Calculated properties

cyclo[C(CCH)CCCHCH]* → CHCC(C)CHCHC* on Ir(211) was studied in optB88-vdW//rev-vdW-DF2 (remark: not checked against measurements), where its reaction energy with each species adsorbed separately equals -0.42 eV.
untwisted bilayer WSe2 with stacking sequence AbA-AbA (out-of-plane pressure of 1 GPa, stacking labeled bottom to top, anions in uppercase) was studied in rev-vdW-DF2 (remark: not checked against measurements; sensitive to the choice of valence shells), where its enthalpy relative to AbA BcB stacking equals 108.23 meV per unit cell and its van der Waals gap (distance between facing atomic planes) equals 3.652 angstrom.
Within RPBE at r2SCAN's lattice, the nitrogen-gold pair (N_Si–Au_Si) in diamond cubic silicon (Fd-3m) (defect charge +1, Cs point symmetry) is found to have an average N–Si bond length (3 bonds of the defect N, 64-site supercell, single k-point) of 1.871 angstrom.
Within optB88-vdW//rev-vdW-DF2, the reaction Al(CH3)2BrCl* → Al(CH3)2Br* + Cl* on Al-terminated γ-TiAl(110) (remark: this method puts whole depositions too far uphill) is found to have a reaction energy with each species adsorbed separately of 0.10 eV.
the D513 Ni2Al3(11-20) / 7.4 O atoms per nm² / D513 Ni2Al3(11-20) junction (listed from the bottom up, close-packed rows parallel) was studied in r2SCAN (remark: an idealized interface; a lower structure may exist), where its net Bader charge of the O normalized to interface area equals -13.2 e/nm².
Within ωB97M-V//r2SCAN+rVV10, the etch step *HfBr + HBr(g) → *HfBr-Br + H (on 1 O) (HBr splitting its H-Br bond; once the site has reacted with 1 HBr) on clean (-111)-oriented slab of monoclinic HfO2 (lateral cell area of 1.31 nm²) (remark: not checked against measurements; the product isn't quite the equation's; the saddle may be that of another motion) is found to have a reverse activation energy from an intermediate of 0.68 eV.
An O atom (bonded to 2 Ga and 1 Zn; 3.41 Å from the defect) at an O vacancy (charge +2; the missing O was bonded to 1 In, 2 Ga and 1 Zn; nearest metals Ga at 1.9 Å, Ga at 2.2 Å, Zn at 2.3 Å, In at 2.7 Å and Ga at 3.0 Å) in amorphous indium gallium zinc oxide with an atomic ratio of In:Ga:Zn = 2:3:1 was studied in HSE06 on r2SCAN geometries (remark: such values missed their lab check; a learned potential made the glass), where its ¹⁷O QCC (C_Q) equals 4.85 MHz.
Within HSE06, amorphous InGaZnO4 (quenching rate = 270 K/ps) containing one interstitial H2 molecule (mean across sites adjacent to voids) (remark: a learned potential made the glass; not checked against measurements) is found to have a lowest Em (single H2 hop, q = 0) of 0.68 eV and a minimum ΔE‡ for H2 → M–H + OH in one hop (charge state 0) of 0.48 eV.
gaseous Rh(CO)3(NO) (name: tricarbonyl(nitrosyl)rhodium) was studied in ωB97M-V without VV10//ωB97X-D3(BJ), where its permanent dipole moment equals 0.26 D.
Within rev-vdW-DF2, solid Ru(C6H4N)(C5H5) (C6H4N has SMILES [N-]=C=C1C=CC=C1) (molecular crystal, space group P212121, 4 formula units per primitive cell, hypothetical packing copied from the Fe analogue) (remark: this method missed its lab check on differences between like compounds; this functional's sublimation energies depend on the pseudopotentials) is found to have a vibrationless sublimation energy Δ_subE at 0 K of 105.5 kJ mol⁻¹, a Δ_subH at 298 K of 99.5 kJ mol⁻¹, an E_coh (relative to isolated molecules at the in-crystal geometry) of 106.8 kJ mol⁻¹ and a negative of the monomer deformation energy in the crystal (−E_def) of -1.3 kJ mol⁻¹.
the decomposition of surface-bound RuO3 to surface-bound RuO2 and O on Ru(0001) already carrying 9.8 O adatoms per nm² (simulation cell of 1.02 nm² in the surface plane) was studied in r2SCAN+rVV10//rev-vdW-DF2 (remark: the same calculation in rev-vdW-DF2 missed its lab check on clean surfaces' barriers), where its activation energy from the adsorbed reactant equals 0.49 eV, its reverse reaction barrier with respect to separately adsorbed products equals 0.68 eV and its difference in gas-referenced transition-state energy between the covered and clean surfaces (covered − clean) equals 1.76 eV.
the dissociation of cyclo[CH(SiCl3)CHCHCHCH]* into cyclo[CH(SiCl2)CHCHCHCH]* and Cl* on the Si-terminated (112) surface of tetragonal MoSi2 was studied in RPBE//rev-vdW-DF2, where its activation energy from the adsorbed reactant equals 1.53 eV and its transition-state energy referenced to the vapor-phase reactant equals 0.94 eV.
Phosphorus replacing silicon at the intrinsic stacking fault on the (111) plane in SiC (silicon carbide) (F-43m) (charge state +1, relative to its bulk site on the lower-energy side of the polar fault) was studied in PBEsol on rescaled r2SCAN geometries (VASP) (remark: not checked against measurements; uncertain by about 0.01 eV from the potential step across the fault), where its site energy at 0.3 Å from the fault center toward the cation face (hexagonal stacking) equals 0.161 eV, its segregation energy E_seg (negative if favourable) in locally hexagonal stacking, 2.2 Å from the fault centre on the anion-face side equals 0.261 eV and its E_seg (cubic stacking, 2.8 Å from the fault midplane toward the cation face) equals 0.024 eV.
A Hf atom (in C6H20GeHfN3O3; bonded to 3 N and O, and to O of the surface) of the adsorbed product of the step Ge-O-H* + Hf(NMe2)4 → Ge-O-Hf(NMe2)3* + HNMe2 (earlier: GeCl4 binds at O-H and loses Cl as HCl, then H2O replaces the grafted group's Cl with OH, releasing HCl (three times)) on (101)-oriented α-cristobalite SiO2 with a single-silanol surface concentration of 4.9 × 10¹⁴ cm⁻² (coverage = 0.61/nm2) was studied in PBEsol ΔSCF on r2SCAN+rVV10 geometries (remark: its lab check passed, but had no case like this; its calibration, in a metal, may not carry over; the product may have lower forms; less sure for a transition metal in a compound), where its Hf 4f7/2 core-level binding energy (CLBE, from the surface's pre-adsorption vacuum level, aligned to one measured peak) equals 20.50 eV.
Within rev-vdW-DF2, τ-Co23B6 (remark: not checked against measurements; a lower electronic state may exist) is found to have a heat of formation of -0.15 eV/atom.
Within ωB97M(2)//PBE0-D3(BJ), the gas-phase reaction [Y(iPr)3]2 → 2 Y(iPr)3 (remark: not checked against measurements) is found to have a Δ_dissH(298 K) of 220.0 kJ mol⁻¹.